{"formula": "johannsenite (MnCaSi2O6)", "xc": "HSE06 (on a learned potential's structures, which DFT didn't relax again where its forces were small, with any size correction from that potential's own relaxations, and in HSE06's lattice)", "lowest barrier to long-range interstitial H migration with the HSE06 hybrid functional [eV]": 0.243}
{"formula": "monoclinic CaFeReO6 (calcium iron rhenium oxide)", "sg": "Pc", "xc": "HSE06 (on a learned potential's structures, which DFT didn't relax again where its forces were small, with any size correction from that potential's own relaxations, and in HSE06's lattice)", "lowest barrier to long-range interstitial H migration with the HSE06 hybrid functional [eV]": 1.30}
{"formula": "CaFe2O4-type Gd2BaO4", "case": "ion: H, by: interstitial, directions: 1", "xc": "a search for hops corrected in HSE06 (with a learned potential, which alone relaxed some or all structures)", "lowest barrier to long-range interstitial H migration with the HSE06 hybrid functional [eV]": 0.419}
{"formula": "monoclinic Li3Cr2VO6 (lithium chromium vanadium oxide)", "sg": "C2/m", "case": "ion: H, by: interstitial, directions: 1", "xc": "a search for hops corrected in HSE06 (with a learned potential, which alone relaxed some or all structures)", "lowest barrier to long-range interstitial H migration with the HSE06 hybrid functional [eV]": 0.506}
{"formula": "rutile TiO2", "sg": "P42/mnm", "case": "ion: H, by: interstitial, directions: 1", "xc": "a search for hops corrected in HSE06 (with a learned potential, which alone relaxed some or all structures)", "lowest barrier to long-range interstitial H migration with the HSE06 hybrid functional [eV]": 0.72}
{"formula": "monoclinic Ca2MnTaO6 (calcium manganese tantalum oxide)", "sg": "P21/m", "xc": "HSE06 (on a learned potential's structures, which DFT didn't relax again where its forces were small, with any size correction from that potential's own relaxations, and in HSE06's lattice)", "lowest barrier to long-range interstitial H migration with the HSE06 hybrid functional [eV]": 0.676}
{"formula": "MgGaO(BO3)", "sg": "Pnma", "case": "ion: H, by: interstitial, directions: 1", "xc": "a search for hops corrected in HSE06 (with a learned potential, which alone relaxed some or all structures)", "lowest barrier to long-range interstitial H migration with the HSE06 hybrid functional [eV]": 0.06}
{"formula": "ilmenite-type ZnSnO3", "sg": "R-3", "case": "ion: H, by: interstitial, directions: 1", "xc": "HSE06 (on a learned potential's structures, which DFT didn't relax again where its forces were small, with any size correction from that potential's own relaxations, and in HSE06's lattice)", "lowest barrier to long-range interstitial H migration with the HSE06 hybrid functional [eV]": 0.661}
{"formula": "orthorhombic Sr2Ta2O7 (strontium tantalum oxide)", "sg": "Cmcm", "xc": "HSE06 (on a learned potential's structures, which DFT didn't relax again where its forces were small, with any size correction from that potential's own relaxations, and in HSE06's lattice)", "lowest barrier to long-range interstitial H migration with the HSE06 hybrid functional [eV]": 0.438}